Computed values

| Crystal | Symmetry | Case | Method | Result | experiment |
|---|---|---|---|---|---|
| BaLa2Mn4Si4 | I4/mmm | - | DFT (r2SCAN) | largest local moment 3.63 μ_B; magnetization 0.00 T; absolute DOS spin polarization at E_F 0.0 %; min(E_non-FM) − E_FM -108 meV per magnetic atom | - |
| tetragonal silver indium selenide | - | - | DFT (r2SCAN) | mass density 5.63 g/cc; decomposition energy ΔE_d (compound minus competing phases) -43 meV atom⁻¹; cohesive energy per atom 3.12 eV per atom | density = 5.81 g/cm³ (chalcopyrite, X-ray), cohesive energy = 3.122 eV per atom (heat of atomization) |
| AlCo4Zr | F-43m, #216 | - | DFT (r2SCAN) | ΔH_f -0.26 eV per atom | - |
| Ti6O11 | Pm | - | r²SCAN+U | magnetization M 0.05 μ_B/atom | - |
| CsInBr4 | I-4 | - | r²SCAN+rVV10 | ΔH_f -1.39 eV per atom | - |
| V2Fe3CoO10 | C2, #5 | - | r²SCAN+U | mean atomic volume 12.2 Å^3/atom | - |
| Li2CoSiO4 (lithium cobalt silicate) | I-4, #82 | double counting: following, kelvin: 1200 | PBEsol+DMFT at 1200 K, paramagnetic | DMFT spectral gap in the paramagnetic state 4.6 eV; max. long-lived local moment m_z (DMFT, PM phase) 2.9 μ_B; largest equal-time local moment along one axis in DMFT 2.90 μ_B | - |
| AgCsF5 | P4/mmm, #123 | - | DFT (r2SCAN) | mean atomic volume 20.2 Å^3/atom | - |